First-principles data

1. HgZn5Te6 in Pm: PBEsol theoretical band gap 0.72 eV